formula  space group  case  method  remark  result  lab value
Cu2GeK2Se4  Ibam, No. 72  -  hybrid DFT (HSE06)  -  calculated band gap 1.73 eV  -
HgIn4P4S  R3m, No. 160  -  DFT (r2SCAN)  -  density 5.25 g/cm³; energy above competing phases 20 meV/atom; cohesive energy 3.02 eV/atom  -
Ba24Sr7PbO32  R3m  -  DFT (r2SCAN)  -  net moment 0.00 μB/atom  -
NiO8Tc3  R-3m, No. 166  -  r2SCAN+U+rVV10  -  shear modulus 48 GPa; Young's modulus 121 GPa  -
Cu2ZnSiSe4  Pc  -  r2SCAN+rVV10  -  shear modulus 31 GPa; Young's modulus 82 GPa  -
Cu5Zn8  I-43m, No. 217  -  DFT (r2SCAN)  -  calculated band gap 0.00 eV  band gap = 0 eV (metallic, no gap)
BiCsMgSe3  P21/m, No. 11  -  r2SCAN+rVV10  -  net moment 0.00 μB/atom  -
Ca3Pd2  R-3  -  DFT (r2SCAN)  -  energy of formation -0.62 eV/atom  -
LuO54Zr26  Fm-3m, No. 225  -  DFT (r2SCAN)  -  density 6.34 g/cm³; energy above competing phases 65 meV/atom; cohesive energy 7.42 eV/atom; states at Fermi level 0.12 per eV per atom  -
Gd3Ni6Si2  Im-3m  -  DFT (r2SCAN)  -  largest atomic moment 7.07 μB; magnetisation 0.00 T; size of the spin polarisation at Fermi level 0.00 %; lead of parallel spins over the best other order -13 meV per magnetic atom  -
Ba2S8Sn3  C2/m, No. 12  -  DFT (r2SCAN)  -  bulk modulus 48 GPa  -
AsO4SrTl  P212121, No. 19  -  DFT (r2SCAN)  -  net moment 0.00 μB/atom  -
Ga2SbSc5(001) slab  Cmcm, No. 63  -  r2SCAN+rVV10  -  work function 2.99 eV  -
B4TiW3  Pmm2, No. 25  -  DFT (r2SCAN)  -  volume 10.3 Å³/atom  -
C2FeSc2  C2/m, No. 12  helium interstitial (He_i)  DFT (r2SCAN)  in a cell of 20 atoms  binding energy of one added He atom -1.47 eV; volume that one added He atom takes up 5.1 Å³  -
Au2La4O  Cmce, No. 64  -  DFT (r2SCAN)  -  volume 27.2 Å³/atom  -
FeNiSb4  P2/m  (10-1) surface  DFT (r2SCAN)  -  work function 4.70 eV  -
Ag2HgS3SiTe  Cm, No. 8  -  r2SCAN+rVV10  -  calculated least direct gap 0.75 eV  -
F5K2Pd  P4/mmm, No. 123  -  r2SCAN+rVV10  -  volume 17.1 Å³/atom  -
Cu2SSiTe3Zn  Cm, No. 8  bismuth replacing silicon (BiSi)  the study of a defect (r2SCAN, along one configuration coordinate)  -  width of the defect's emission band at half its height, at 300 K 0.21 eV; defect's Huang-Rhys factor 7.9  -
TlYTe2  R-3m  -  r2SCAN+rVV10  -  energy of formation -1.25 eV/atom  -
B6CeCr2  Immm, No. 71  -  DFT (r2SCAN)  -  net moment 0.00 μB/atom  -
magnesium oxide  -  sodium interstitial (Na_i)  a hydrogen-like model (on r2SCAN's band mass)  a hydrogen-like estimate  defect's donor level, below the conduction-band bottom 0.05 eV; defect's deepest level, from the nearer band edge 0.05 eV  -
CoCuSb2(0001) slab  P-3m1, No. 164  -  DFT (r2SCAN)  -  work function 4.41 eV  -